PBEsol on r2SCAN geometries predicts that one impact of a neutral 50 eV Ar atom on clean Si(100) surface with the p(2×2) buckled-dimer reconstruction (incident at 75° from the normal, on a line that passes 1.56 Å from Si at the top and 1.55 Å from Si 0.7 Å below the top, slab at 0 K) (remark: not checked against measurements; one trajectory, not a mean; too near zero to tell its sign) has a lasting change in total energy on going from the undisturbed target and free incident particle to the relaxed target plus any departed particles at rest of -0.16 eV.
scalar-relativistic r2SCAN predicts that an isolated pair of neutral Sn and I atoms (lowest electronic state found, spin-unrestricted) has a net number of unpaired electrons at 0.9 Å of 1, a net number of unpaired electrons at 1 Å of 1, a net number of unpaired electrons at 1.1 Å of 1, a net number of unpaired electrons at 1.2 Å of 1, a net number of unpaired electrons at 1.3 Å of 1 and a net number of unpaired electrons at 1.4 Å of 1.
rev-vdW-DF2 gives the reaction cyclo[C(CH3)N(CH3)SiN(CH3)]* → SiN(C(CH3)(NCH3))(CH3)* on Ir(111) (remark: this method missed its lab check) a barrier height from the adsorbed reactant to the transition state of 0.60 eV.
DFT (PBEsol) predicts that PbNbS2 (P63/mmc) (r2SCAN structure) has a specific Sharvin conductance, (0001) plane of 0.136 ×10¹⁵ S/m², a specific Sharvin conductance, (10-10) plane of 0.370 ×10¹⁵ S/m², a specific Sharvin conductance, (11-20) plane of 0.351 ×10¹⁵ S/m² and a specific Sharvin conductance, (10-11) plane of 0.373 ×10¹⁵ S/m².
r2SCAN with semicore states gives an O atom (bonded to 3 In and 1 Zn at 2.06 to 2.27 Å) in amorphous InGaZnO_x (In/Ga/Zn molar ratio 3/2/1) (quenched sample no. 2, free of defects) (remark: such values missed their lab check; a learned potential made the glass) a nuclear quadrupole coupling constant C_Q of ¹⁷O of 2.61 MHz.
DFT (PBEsol) gives chromium-doped ZrO2 in the polar Pca2_1 phase, Cr on 12.5% of cation sites with compensating V_O on 3.12% of O sites (stress-free, single Zr28Cr4O62 special quasirandom structure, collective polarization reversal through the Pbcm intermediate with oxygen crossing the cation planes) (remark: the same calculation in r2SCAN+rVV10 missed its lab check; includes an atom's hop to another site; real films switch at far lower fields) an Ec,int from the path's maximum slope, forward direction of 19.6 MV/cm and an intrinsic coercive field from the maximum slope of the switching path, backward of 17.9 MV/cm.
r2SCAN meta-GGA predicts that the platinum dialuminide(100) surface (Fm-3m) (fluorite-type structure, 17.7 Å slab, with a stepped cut in a cell of 4.17 × 8.34 Å, on one of the slab's two faces, for the Al atom 1.77 Å below the outermost atom) has a Bader charge of 1.94 e and a d_min(Al-Pt) of 2.484 Å.
r2SCAN on HSE06 geometries predicts that C on O's site next to C on O's site in alpha-quartz SiO2 (P3221) (charge +1, spin 1/2, about C1 symmetry, nucleus: Si with 3 O at 1.60 to 1.61 Å and 1 C at 1.87 Å, 1.87 Å from the atom with the most spin) (remark: this charge is never the stable one; the isotropic part lacks core polarization) has a ²⁹Si Fermi contact term of -35.2 MHz and an anisotropic part b of the silicon-29 hyperfine interaction (where A∥ = a + 2b) of -4.90 MHz.
rev-vdW-DF2//r2SCAN+rVV10 gives the ligand transfer Cl* + HCOOH → HCOO* + HCl, which hands HCOO to a top Hf atom (originally bonded to 4 O and 3 Cl) on chlorinated (-111) facet of m-HfO2 carrying 9.2 Cl per square nanometre (1.31 nm² surface cell) (remark: not checked against measurements; includes the strain of a crowded layer) a ΔE_ads before reaction (negative if bound) of -0.39 eV.
HSE06 hybrid DFT predicts that a Ge-for-Si substitution in disilicon dinitride oxide (Cmc21) (charge -1, spin 1/2, about C1 symmetry, nucleus: Si with 1 O at 1.63 Å and 3 N at 1.69 to 1.74 Å, 3.1 Å from the atom with the most spin) (remark: this charge is never the stable one; the isotropic part lacks core polarization) has a ²⁹Si Fermi contact term of -9.21 MHz and an anisotropic part b of the silicon-29 hyperfine interaction (where A∥ = a + 2b) of -1.13 MHz.
HSE06 on r2SCAN geometries gives P-4m2 Si3Ge with 7.5×10²⁰ C atoms/cm³ occupying 6.25% of the Ge positions (ordered alloy, neutral dopants in a periodic supercell, undoped r2SCAN lattice parameters, without SOC) (remark: not checked against measurements) an energy of the conduction valley at 0.33 of the way from Γ to Z relative to the band edge (undoped host) of 0.179 eV and a change on doping in the energy of the conduction valley at 0.33 of the way from Γ to Z relative to the band edge of -0.033 eV.
HSE06 ΔSCF on r2SCAN geometries gives a Ga atom (neighbours O at 1.84, 1.90, 1.91, 1.97 and 2.15 Å; nearest metal Zn at 2.93 Å) in amorphous InGaZnO4 (cooled at 270 K/ps) (defect-free, quenched sample 3) (remark: not checked against measurements; a learned potential made the glass) a XPS chemical shift ΔEb of the Ga 2p level relative to its mean in the defect-free film of -0.18 eV.
transition-state theory on HSE06-D3(BJ)//r2SCAN+rVV10 gives the reaction GeCl4 → GeCl3* + Cl* on clean p(2×2)-reconstructed Ge(100) surface with asymmetric dimers (cell footprint 1.28 nm², gas pressure set to 10 Pa) (remark: r2SCAN+rVV10 missed its lab check on sticking probabilities; a lower path may exist) an Arrhenius activation energy at 250 °C, relative to the adsorbed state of 0.26 eV, a log10 of the forward rate constant from the adsorbed state (s⁻¹) at 250 °C of 9.7, a log10 of the reverse rate constant in s⁻¹ at 250 °C of -9.8 and a log10 of the reaction probability per surface collision at 250 °C of -0.8.
rev-vdW-DF2 gives adsorbed RuCl2(CO)3 on Ru(0001) with preadsorbed H at 9.8 atoms/nm² (surface cell area 1.02 nm²) (remark: this method missed its lab check on clean surfaces) a chemisorption or physisorption energy (negative if bound) of -3.62 eV.
PBE0-D3(BJ)//ωB97X-D3(BJ) gives the gas-phase dissociation SnCl3(OMe) → SnCl3 + OCH3 (remark: not checked against measurements) a bond cleavage energy at 0 K of 2.82 eV.
PBEsol on rescaled r2SCAN geometries predicts that tungsten silicide (I4/mmm) (remark: not checked against measurements) has a bulk Sharvin conductance per unit area in the [1-1-1] direction at 300 K of 0.168 ×10¹⁵ S/m².
r2SCAN-D4//ωB97X-D3(BJ) gives the gas-phase dissociative electron attachment e⁻ + TaHCl3 → TaCl3⁻ + H (remark: not checked against measurements; a ground state's spin is unsure) a thermochemical threshold at 0 K of 1.52 eV.
BEEF-vdW on rescaled rev-vdW-DF2 geometries gives Ge in place of one Al atom in the top plane of the Al-terminated NiAl(100) surface (remark: the same calculation in rev-vdW-DF2 missed its lab check on pure metals; the clean slab may be magnetic) a substitution energy of Ge for Al relative to bulk Ge and bulk Al of 0.04 eV.
r2SCAN meta-GGA gives amorphous In2O3 with one O atom replaced by N (O site, originally CN = 3 with r(O–In) = 2.02, 2.10, 2.16 Å) (remark: a learned potential made the glass; not checked against measurements, and a related check on crystals missed; a single hole may be bound too weakly; one site in one model) a (+/0) donor level below the conduction band of 0.44 eV and a (+/0) donor level above the valence band of 0.74 eV.
r2SCAN-D4/SMD//B3LYP-D4 gives the aqueous reaction Si(OH)3(OCH2CH3) + H2O → CH3CH2OH + Si(OH)4 (undissociated molecules at 1 mol/L in pure water, no explicit solvent) (remark: checked against only a few measurements) a ΔrG(25 °C) of -10.3 kJ/mol.
DD-RSH-CAM gives a Sb-for-Se substitution in zinc blende ZnSe a shortest Sb–Zn separation, defect charge -1 of 2.51 Å and a Sb off-site displacement, q = -1 of 0.02 Å.
TASK predicts that Ni2YSi2 (I4/mmm) (remark: not checked against measurements) has a specific Sharvin conductance, (001) plane of 0.778 ×10¹⁵ S/m², a specific Sharvin conductance, (100) plane of 0.673 ×10¹⁵ S/m², a specific Sharvin conductance, (110) plane of 0.641 ×10¹⁵ S/m², a specific Sharvin conductance, (101) plane of 0.713 ×10¹⁵ S/m², a specific Sharvin conductance, (111) plane of 0.666 ×10¹⁵ S/m² and an orientation-averaged ballistic conductance per unit area of 0.721 ×10¹⁵ S/m².
rev-vdW-DF2 gives AlHCl2/Al3Ta(110) (Al-terminated) a nearest-neighbor distance from adsorbate Al to surface Al of 2.62 Å, a minimum bond length from adsorbed-species aluminum to surface tantalum of 2.68 Å, a minimum bond length from adsorbed-species chlorine to surface aluminum of 2.63 Å, a minimum bond length from adsorbed-species hydrogen to surface aluminum of 1.76 Å, a max. Al-Cl bond length (adsorbate) of 2.25 Å and an internal Al-H bond length of the adsorbate of 1.77 Å.
LAK predicts that In4PdCa (Cmcm) (r2SCAN-relaxed structure, a < c < b) has a mean Fermi velocity vF of 9.40 ×10⁵ m/s.
rev-vdW-DF2//r2SCAN+rVV10 predicts that the etch step *MoF3 + *F → MoF4(g) (the Mo is an adatom, and takes F from the terrace) on Mo(110) with a terrace F density of 8.0 per nm² (1.12 nm² surface cell) (remark: not checked against measurements) has a surface reaction energy before product desorption of -0.27 eV.
HSE06 (partly with r2SCAN force constants) + T-matrix and Boltzmann transport predicts that a Fe-for-B substitution in c-boron nitride (q = +1, no scattering by free electrons or holes) (remark: the same calculation in r2SCAN missed its lab check on dopants that give free carriers; the defect's scattering is probably a little low; from a small supercell, whose images affect the defect strongly) has a critical defect concentration for a 10% drop in κL at 300 K of 3.2e+18 cm^-3 and a critical defect concentration for a 50% drop in κL at 300 K of 7e+19 cm^-3.
r2SCAN on HSE06 geometries gives an O interstitial neighboring an O-for-C substitution in 4H-carborundum (4H polytype, charge +1, spin 1/2, on the hexagonal site of C, about Cs symmetry, nucleus: O with 3 Si at 1.75 to 1.80 Å, part of the defect, 2.75 Å from the atom with the most spin) (remark: this charge is never the stable one; in a test radical the isotropic part was over 25% off the all-electron value) an isotropic ¹⁷O HFCC of -115 MHz and an electron–nuclear dipolar coupling constant T for ¹⁷O (A∥ = A_iso + 2T) of -7.10 MHz.
PBE0-D3(BJ) gives the gas-phase reaction HCOOH → CO2 + H2 a modulus of the imaginary harmonic frequency of the transition structure of 2129 cm^-1, a length of the breaking C-H bond in the transition state of 1.425 Å, a length of the breaking O-H bond in the transition state of 1.309 Å and a forming H–H bond length in the transition state of 1.029 Å.
B2GP-PLYP-D3(BJ)//ωB97X-D3(BJ) gives the polar dissociation of an isolated CoI(CO) molecule to Co(CO)⁺ and I⁻ by electron impact (remark: not checked against measurements) a thermochemical threshold at 0 K of 7.47 eV.
ωB97M-V//ωB97X-D3(BJ) predicts that gaseous HfBr(NMe2) (name: bromo(dimethylamido)hafnium) (remark: the spin-orbit correction may lower a closed shell slightly too much) has a contribution of hafnium 6s atomic orbitals to the molecular orbital that loses an electron on vertical ionization of 58 %, a contribution of hafnium 5d atomic orbitals to the molecular orbital that loses an electron on vertical ionization of 34 %, a share of the vertical-ionization hole orbital not accounted for by the isolated atoms' occupied shells of 5 % and an rms radius of the orbital vacated by ionization without geometry relaxation of 1.8 Å.
HISS predicts that interstitial H in amorphous In-Ga-Zn oxide (In:Ga:Zn = 1:3:6) (154-atom sample no. 3) (remark: a learned potential made the glass; not checked against measurements) has an E_CBM − ε(+1/-1) for the lowest-energy site at each q (hydride only at q = -1) of -0.21 eV and a +1/-1 transition level depth below the conduction band edge, from the global-minimum site of each charge state of -0.21 eV.
RPBE//rev-vdW-DF2 gives the reaction TiCl4* + SiI3* → TiCl3* + SiClI3* on Si-terminated C54-TiSi2(111) (remark: further bonds break past the saddle) a reaction barrier referenced to the separately adsorbed reactants of 0.90 eV.